Computed values

crystal, case, theory, remark, result
isolated Sb⁰–Ba⁰ atom pair, "lowest electronic state found, relative to the separate atoms", scalar-relativistic MP2, not checked against measurements, pair potential V(r) at r = 1 Å 330.3 eV; pair potential V(r) at r = 1.1 Å 221.2 eV; pair potential V(r) at r = 1.2 Å 151.9 eV; pair potential V(r) at r = 1.3 Å 106.3 eV; pair potential V(r) at r = 1.4 Å 74.98 eV; pair potential V(r) at r = 1.5 Å 52.83 eV
amorphous In2O3, "In atom (bonded to 5 O; to 6 O without the defect; 2.48 Å from the defect) at an O vacancy (charge 0; the missing O was bonded to 4 In; nearest metals In at 1.6 Å, In at 1.8 Å, In at 2.4 Å, In at 2.5 Å and In at 3.7 Å)", DFT (r2SCAN), "such values missed their lab check, which had only other elements; a learned potential made the glass", ¹¹⁵In C_Q -276 MHz; asymmetry η_Q of the quadrupole coupling tensor 0.21